| Compound | Space group | System | Theory | Remark | Mean electron mass [electron masses] | observed |
|---|---|---|---|---|---|---|
| YSc2GaAlN5 | Cm | - | PBE | - | 0.37 | - |
| Cs4GaB3Se12 | P1, #1 | - | mBJ | - | 2.66 | - |
| Sc2Ge2SeS4 | P3m1, #156 | - | SCAN | - | 0.39 | - |
| MnFeS2O8 | C2/m, #12 | - | PBE+U | - | 0.46 | - |
| GaB3N3As | Cm, #8 | - | LDA | - | 0.73 | - |
| YInGa2Al2N6 | Cm, #8 | - | optB88-vdW | - | 0.20 | - |
| CdMnCl4 | C2/m, #12 | two-dimensional structure, 1L nanosheet | rev-vdW-DF2 | doubtful | 1.16 | - |
| La2HfZrO7 | Imma, #74 | - | PBE | doubtful | 1.07 | - |
| NaLi2Rh3O6 | C2/m, #12 | - | PBE | doubtful | 1.98 | - |
| HfGeSnSiO8 | I-4m2, #119 | - | PBEsol | - | 0.24 | - |
| Ta2S5 | Pmmn, #59 | - | PBEsol | doubtful: the gap is so narrow that the bands may be inverted | 0.70 | - |
| ordered InTe0.5Se0.5 | R3m, #160 | two-dimensional structure, 1L nanosheet | PBE+D3(BJ) | - | 0.17 | - |
| RbAuI3 | C2/m, #12 | - | revTPSS | - | 0.32 | - |
| VZr2NbO8 | I-4, #82 | - | r²SCAN | - | 1.42 | - |
| ordered ScIn0.5Ga0.5Si2O7 | C2, #5 | - | vdW-DF2 | - | 0.61 | - |
| Ca3ZnF8 | Pm-3m, #221 | - | PBEsol | - | 0.56 | - |
| BaPbAlTaO6 | F-43m, #216 | - | r²SCAN | - | 0.47 | - |
| MgSn3O4 | I4mm, #107 | two-dimensional structure, layer count 2 | LDA | - | 0.78 | - |
| Rb2SnBr3I3 | Fmm2, #42 | - | PBEsol | doubtful: the gap is so narrow that the bands may be inverted | 0.21 | - |
| ordered In0.5Ga0.5S | R3m, #160 | two-dimensional structure, 1L nanosheet | LDA | - | 0.21 | - |
| Pb2BiSb3O6S6 | P1 | - | PBEsol | doubtful | 0.74 | - |
| HgZn2Te3 | P3m1, #156 | - | GLLB-SC | - | 0.05 | - |
| Mg3ZnTe4 | P-43m | - | GLLB-SC | doubtful | 0.24 | - |
| Sc4AlInN6 | C2 | - | PBE | - | 0.42 | - |
| TiGeSi2N4O2 | P1 | - | r²SCAN | doubtful | 2.04 | - |
| BaSr3F4Cl4 | I4mm | - | PBE | - | 0.60 | - |
| ordered MoS1.5Se0.5 | P21/m, #11 | two-dimensional structure, 1L nanosheet | optB88-vdW | - | 0.53 | - |
| SnGe2W3O15 | Cm, #8 | - | PBEsol | - | 1.75 | - |
| Cd2ZnSeTe2 | Imm2, #44 | - | PBEsol | - | 0.06 | - |
| beta-gallium monoselenide | - | - | PBE+D3(BJ) | - | 0.11 | electron mass = 0.5 m_e (hexagonal, in the basal plane) |
| ordered Sn0.25Ge0.25Si0.5O2 | C2, #5 | - | r²SCAN | - | 0.60 | - |
| ordered GaSe0.75S0.25 | Cm, #8 | two-dimensional structure, layer count 2 | GLLB-SC | - | 0.25 | - |